Computed values

When BaInAl (C2/m, No. 12) is calculated with r²SCAN, the electric field gradient Vzz at Ba is 7.48 ×10²¹ V/m², the EFG asymmetry parameter η at the Ba site is 0.33, the size of the Ba NMR quadrupolar coupling CQ is 42.7 MHz, the Ba NQR frequency ν_NQR (highest line) is 21.7 MHz, the electric field gradient Vzz at In is 2.60 ×10²¹ V/m² and the EFG asymmetry parameter η at the In site is 0.82.

We ran r2SCAN+rVV10 on MnP2S6 (C2) and found that its hydrostatic pressure coefficient of the energy gap is 46.2 meV/GPa, its computed hydrostatic deformation potential of the gap (dE_g/dlnV) is -1.07 eV, its computed direct-gap volume deformation potential aV is -0.86 eV, its volume scaling exponent of the magnetic moment is 0.40 and its bulk modulus (K) is 23.1 GPa.

When Ni6AlGe (P4/mmm, No. 123) is calculated with r²SCAN, the unscreened intraband plasma energy is 4.50 eV, the minimum unscreened plasma energy over polarizations is 3.75 eV, the position of the lowest plasmon resonance is 18.67 eV, the −ε′/ε″ (633 nm) is 0.50, the absorptance averaged over the solar spectrum in the opaque limit is 36 % and the daylight transmittance of a 10 nm film is 27 %.

When SrMn2As2 (I4/mmm, No. 139) is calculated with r²SCAN, the CBM effective mass is 0.76 m_e.

When Cs3K2TcO6 (C2/m, No. 12) is calculated with r2SCAN+SOC, the hole-band spin splitting is 0.00 meV, the linear spin-splitting coefficient for holes is 0.00 eV Å, the conduction-band spin splitting is 0.00 meV and the conduction-band spin-splitting coefficient α is 0.00 eV Å.

When Pd6Au2Sb (C2/m) is calculated with r²SCAN, the atomic volume is 16.1 A^3/atom.

When ZnGeAsP (Cc, No. 9) is calculated with r²SCAN, the effective mass of electrons at an angle of 14° to the normal of the (100) plane is 0.17 m_e, the me* along b is 0.20 m_e and the me* (14° from [001]) is 0.42 m_e.

We ran r2SCAN+rVV10 on C12H8N2O6U (Cc, No. 9) and found that its ratio of bulk to shear moduli (K/G) is 2.16, its P-wave velocity VP is 3.07 km s⁻¹, its transverse elastic wave velocity vt is 1.64 km s⁻¹, its average sound speed v_avg is 1.84 km s⁻¹, its Debye temperature TD is 250 K and its theoretical minimum κL is 0.74 W/mK.

When LaScCu3 (Cmcm, No. 63) is calculated with r²SCAN, the ε″ (interband, 0.5 eV) is 103, the ε″ (interband, 0.75 eV) is 64, the ε″ (interband, 1 eV) is 49, the ε″ (interband, 1.25 eV) is 35, the ε″ (interband, 1.5 eV) is 20 and the ε″ (interband, 2 eV) is 9.1.

We ran HSE on BaCdAs2O7 (P-1, No. 2) and found that its computed band-gap energy is 4.62 eV.

We ran r²SCAN on Na2TlInF6 (R3, No. 146) and found that its Tl 6s orbital occupancy per atom is 1.8, its mean energy of the filled thallium 6s states measured from the valence band edge is -1.83 eV, its Tl 6p orbital occupancy per atom is 0.4, its mean energy of the filled thallium 6p states measured from the valence band edge is -2.77 eV, its In 5s orbital occupancy per atom is 0.4 and its mean energy of the filled indium 5s states measured from the valence band edge is -5.16 eV.

We ran r²SCAN on NiPdAs (Pnma, No. 62) and found that its unscreened intraband plasma energy is 4.37 eV, its minimum unscreened plasma energy over polarizations is 4.14 eV, its position of the lowest plasmon resonance is 17.91 eV, its −ε′/ε″ (633 nm) is 0.24, its absorptance averaged over the solar spectrum in the opaque limit is 38 % and its daylight transmittance of a 10 nm film is 23 %.

When LaI2 (I4/mmm, No. 139) is calculated with r2SCAN+rVV10, the elastic stiffness constant C11 is 81.3 GPa, the elastic stiffness constant C12 is 22.9 GPa, the elastic stiffness constant C13 is 9.1 GPa, the elastic stiffness constant C33 is 26.7 GPa, the elastic stiffness constant C44 is 10.2 GPa and the elastic stiffness constant C66 is 31.9 GPa.

When C6H3N5 (P21/c, No. 14) is calculated with r2SCAN+rVV10, the energy above the ground-state hull is 381 meV per atom, the energy of cohesion is 5.27 eV per atom and the theoretical density is 1.58 g cm⁻³.

We ran r2SCAN+U on RbU3O9 (Cmmm, No. 65) and found that its energy above the ground-state hull is 20 meV per atom and its theoretical density is 6.69 g cm⁻³.

When NaNiF3 (Cmcm) is calculated with r2SCAN+U, the elastic stiffness constant C44 is 25.2 GPa, the elastic stiffness constant C55 is 25.2 GPa and the elastic stiffness constant C66 is 41.7 GPa.